First-principles data

the first transition state in the aqueous cleavage of the Ge-Si bond of GeH(OH)2-SiH3 (a cluster model of SiGe) by NH2O⁻, 3 further explicit waters, etchant at 1 mol/L, associative path; at this point: Ge-O forms and H transfer; B3LYP-D4/C-PCM; Ge-Si distance (bond to the leaving group): 2.387 Å; magnitude of the imaginary frequency: 722 cm-1; Ge-O distance (forming bond): 2.689 Å; angle between the forming bond and the bond to the leaving group: 72 degrees